First-principles data

one-shot HSE06 on r2SCAN+rVV10 orbitals and geometries gives a free-standing (001) film of 6 cation layers cut from anatase (I41/amd) TiO2 (2×2 cell, with 8 H2O taken up on each face per 57 Å² cell) (remark: not checked against measurements; these methods wrongly put other TiO2 phases below rutile) an E − E(bulk P42/mnm rutile + free H<sub>2</sub>O) at 0 K of -257.5 meV per cation and a bulk energy of the corresponding polymorph with respect to rutile (P42/mnm) of -90.5 meV per cation.